Computed values

[PBEsol on HSE06 geometries] HfO2 with an interfacial layer of SiO2 on Si0.75Ge0.25(001) strained to match silicon, Si vacancy (charge -1; spin moment 1 μB; 1.7 Å into the Si0.75Ge0.25 from the Si0.75Ge0.25/SiO2 interface at the channel's upper face; nearest its centre are O at 1.3 Å, Si at 2.1 Å and Ge at 2.2 Å) in a stack (remark: atoms' shifts narrowly missed their lab check; one small model of the interface; the alloy is an ordered stand-in; atoms move off their sites): defect-induced O 1s BE shift in the initial-state approximation (one atom, 1.3 Å from the defect center) = -0.22 eV, defect-induced Si 2p BE shift in the initial-state approximation (one atom, 2.1 Å from the defect center) = 0.41 eV, defect-induced Ge 2p BE shift in the initial-state approximation (one atom, 2.2 Å from the defect center) = -0.65 eV, defect-induced ΔE_B(Si 2p) (initial state, one atom 2.3 Å from the defect center, lower of 2 distinct values there) = -0.40 eV, defect-induced Si 2p XPS binding energy shift in the initial-state approximation for the one atom of the higher-valued of 2 types located 2.3 Å from the center of the defect = 0.24 eV, initial-state contribution to the defect-induced O 1s binding-energy shift ΔE_B, averaged over 2 atoms at a distance of 3.3 Å from the defect center = -0.27 eV
[HSE06 ΔSCF on r2SCAN+rVV10 geometries] pristine GaN (10-10) facet, surface N atom (bonded to 3 Ga, and to O of the adsorbate; 0.1 Å below the adsorbate-free surface's top heavy atom) beside intact adsorbed O3, coverage = 1.01/nm2 (remark: its lab check passed, but had no case like this; at best metastable, as a reacted form is lower): N 1s core ionization energy (relative to the vacuum level of the surface with no adsorbate, calibrated using one experimental peak) = 403.54 eV, N 1s BE shift from the substrate signal = 1.76 eV
[DFT-r2SCAN] diffusion of the N vacancy along the Σ13 (510)[001] symmetric tilt grain boundary in rock-salt TiN (remark: not checked against measurements): segregation energy of the defect from the TiN lattice interior (negative = trapped at the boundary) = -0.09 eV
[DFT-r2SCAN] amorphous indium gallium zinc oxide with an atomic ratio of In:Ga:Zn = 1:3:2, O atom (bonded to 1 In and 2 Ga; 3.66 Å from the defect) at interstitial H (charge +1; as a hydroxyl; nearest metals Ga at 2.5 Å, Ga at 2.5 Å, Ga at 3.3 Å, Zn at 3.4 Å and Ga at 3.5 Å) (remark: such values missed their lab check; a learned potential made the glass): ¹⁷O quadrupole coupling constant (C_Q) = 5.33 MHz, quadrupolar asymmetry = 0.43